Computed values

We ran r²SCAN+rVV10 on EuMn$_2$O$_8$ (space group P$\bar{3}$m1) and found that its average Bader charge of Eu is 2.09 e, its average Bader charge of Mn is 2.09 e and its average Bader charge of O is -0.78 e.
When HoAuAl (space group Pnma) is calculated with r²SCAN, the average Bader charge of Ho is 1.62 e, the average Bader charge of Au is -2.88 e and the average Bader charge of Al is 1.25 e.
We ran r²SCAN on Cs$_3$Tl(SO$_4$)$_2$ (space group P$\bar{3}$m1) and found that its average Bader charge of Cs is 0.90 e, its average Bader charge of Tl is 0.87 e, its average Bader charge of S is 4.03 e and its average Bader charge of O is -1.45 e.
When Mn5Co6Si (space group Immm) is calculated with r²SCAN, the average Bader charge of Mn is 0.51 e, the average Bader charge of Co is -0.45 e and the average Bader charge of Si is 0.14 e.
When Y$_3$Sc$_3$RuTe$_2$ (space group P$\bar{6}$2m) is calculated with r²SCAN, the average Bader charge of Y is 1.34 e, the average Bader charge of Sc is 1.16 e, the average Bader charge of Ru is -3.82 e and the average Bader charge of Te is -1.83 e.
We ran r²SCAN on In$_5$GaSn (space group Imma) and found that its average Bader charge of In is 0.06 e, its average Bader charge of Ga is -0.13 e and its average Bader charge of Sn is -0.15 e.
We ran r²SCAN+rVV10 on C16H13ClO3 (space group P-1) and found that its average Bader charge of C is 0.18 e, its average Bader charge of H is 0.07 e, its average Bader charge of O is -1.17 e and its average Bader charge of Cl is -0.27 e.
We ran r²SCAN on GdPt$_2$InSi (space group P4/nmm) and found that its average Bader charge of Gd is 1.74 e, its average Bader charge of Pt is -1.58 e, its average Bader charge of In is 0.32 e and its average Bader charge of Si is 1.10 e.
We ran r²SCAN on La4IrIn (space group C2/c) and found that its average Bader charge of La is 0.90 e, its average Bader charge of Ir is -1.83 e and its average Bader charge of In is -1.77 e.
When Ce2SbS5Br (space group P21/c) is calculated with r²SCAN, the average Bader charge of Ce is 1.93 e, the average Bader charge of Sb is 1.21 e, the average Bader charge of S is -0.88 e and the average Bader charge of Br is -0.69 e.
We ran r²SCAN on HfPd$_6$Au$_2$ (space group C2/m) and found that its average Bader charge of Hf is 1.93 e, its average Bader charge of Pd is -0.18 e and its average Bader charge of Au is -0.43 e.
We ran r²SCAN+rVV10 on La4BiSb2P (space group P2/m) and found that its average Bader charge of La is 1.61 e, its average Bader charge of Bi is -1.51 e, its average Bader charge of Sb is -1.59 e and its average Bader charge of P is -1.77 e.
We ran r²SCAN on Mn4Ni4GeSi3 (space group Pm) and found that its average Bader charge of Mn is 0.69 e, its average Bader charge of Ni is -0.52 e, its average Bader charge of Ge is -0.42 e and its average Bader charge of Si is -0.09 e.
When Ca$_2$Ni$_2$Si (space group C2/c) is calculated with r²SCAN, the average Bader charge of Ca is 1.31 e, the average Bader charge of Ni is -1.01 e and the average Bader charge of Si is -0.59 e.
When Hf$_6$RhBi$_2$ (space group P$\bar{6}$2m) is calculated with r²SCAN, the average Bader charge of Hf is 0.97 e, the average Bader charge of Rh is -2.50 e and the average Bader charge of Bi is -1.67 e.
When C$_{13}$H$_{23}$N$_3$O$_3$ (space group P1) is calculated with r²SCAN+rVV10, the average Bader charge of C is 0.46 e, the average Bader charge of H is 0.07 e, the average Bader charge of O is -1.26 e and the average Bader charge of N is -1.30 e.
When K$_5$PuF$_9$ (space group Cmc2$_1$) is calculated with r²SCAN+U, the average Bader charge of K is 0.89 e, the average Bader charge of Pu is 2.78 e and the average Bader charge of F is -0.80 e.
We ran r²SCAN on ZrRhIn2 (space group I4/mmm) and found that its average Bader charge of Zr is 1.46 e, its average Bader charge of Rh is -1.05 e and its average Bader charge of In is -0.21 e.
When TiSnSe$_4$ (space group C2/m) is calculated with r²SCAN+rVV10, the average Bader charge of Ti is 1.75 e, the average Bader charge of Sn is 1.36 e and the average Bader charge of Se is -0.78 e.
When RbGe$_3$NbO$_9$ (space group P$\bar{6}$c2) is calculated with r²SCAN, the average Bader charge of Rb is 0.91 e, the average Bader charge of Ge is 2.52 e, the average Bader charge of Nb is 2.99 e and the average Bader charge of O is -1.27 e.
We ran r²SCAN on ScMn$_2$Al$_{10}$ (space group Cmcm) and found that its average Bader charge of Sc is 1.51 e, its average Bader charge of Mn is -2.57 e and its average Bader charge of Al is 0.36 e.
We ran r²SCAN on RuRh$_2$PtGa$_4$ (space group R$\bar{3}$m) and found that its average Bader charge of Ru is -0.62 e, its average Bader charge of Rh is -0.59 e, its average Bader charge of Pt is -0.95 e and its average Bader charge of Ga is 0.68 e.
We ran r²SCAN on Sr$_2$Pd$_3$PtSn$_4$ (space group P$\bar{4}$m2) and found that its average Bader charge of Sr is 1.43 e, its average Bader charge of Pd is -0.89 e, its average Bader charge of Pt is -1.16 e and its average Bader charge of Sn is 0.24 e.
We ran r²SCAN on FrLi$_3$S$_2$ (space group C2/m) and found that its average Bader charge of Fr is 0.79 e, its average Bader charge of Li is 0.87 e and its average Bader charge of S is -1.71 e.